Compound  System  Functional  Wiberg bond order of the Cd–Br bond  Cd–OH2 Wiberg bond index
[CdBr(H2O)5]+ in water  distorted octahedral, S = 0  ωB97M-V/SMD//B3LYP-D4 with no outer waters  0.30  0.09